YRhGa2 in Cmcm, no. 63 by r²SCAN+rVV10 => mass density 7.70 g/cm^3, energy relative to competing phases 20 meV per atom, cohesive energy (E_coh) 4.91 eV atom⁻¹, density of states at the Fermi energy 0.64 per eV per atom
caesium sulfide (Cs2S) in Fm-3m, no. 225 by r2SCAN meta-GGA => mass density 3.64 g/cm^3, energy relative to competing phases -160 meV per atom, cohesive energy (E_coh) 2.67 eV atom⁻¹ [expt.: Cs2S (Pnma): density 4.15 g/cm³ (pycnometric), cohesive energy 2.74 eV per atom (heats of formation)]
Ba4N2HI in R-3m, no. 166 by r²SCAN+rVV10 => mass density 5.36 g/cm^3, energy relative to competing phases 16 meV per atom, cohesive energy (E_coh) 3.79 eV atom⁻¹
scheelite-type calcium molybdate by r²SCAN+rVV10 => mass density 4.34 g/cm^3, energy relative to competing phases -207 meV per atom, cohesive energy (E_coh) 6.06 eV atom⁻¹ [expt.: density 4.256 g/cm³ (scheelite, 298 K, X-ray diffraction)]